{"compound": "monoclinic Au2PbS3", "space_group": "Cc, monoclinic", "system": "+1% [010] uniaxial strain", "method": "DFT (PBE)", "a-axis length [Å]": 7.769, "unit cell dimension b [Å]": 16.23, "length of lattice vector c [Å]": 6.684, "calculated density [g/cm^3]": 5.496, "average nearest-neighbor distance [Å]": 2.381, "min. Au–1NN distance [Å]": 2.296}
{"compound": "orthorhombic Eu2IrRhGe2", "space_group": "Pmc21, orthorhombic", "method": "PBE+U", "a-axis length [Å]": 4.538, "unit cell dimension b [Å]": 7.247, "length of lattice vector c [Å]": 7.504}
{"compound": "cubic NaBa4V3O12", "space_group": "Im-3m, cubic", "method": "PBE+U", "a-axis length [Å]": 8.111}
{"compound": "monoclinic HfZrO4", "space_group": "Pc, monoclinic", "system": "-0.8% isotropic strain within the (001) plane", "method": "r2SCAN meta-GGA", "a-axis length [Å]": 5.027, "unit cell dimension b [Å]": 5.003, "length of lattice vector c [Å]": 5.281, "calculated density [g/cm^3]": 8.343, "average nearest-neighbor distance [Å]": 2.054, "min. O–1NN distance [Å]": 2.022}